First-principles data

AsP2S6 (P-31m) by DFT (LDA) (remark: doubtful: it includes the strain energy of another functional's geometry) => ΔH<sub>mix</sub> relative to AsS<sub>2</sub> (P-3m1) and PS<sub>2</sub> (P-3m1) -14.42 meV per atom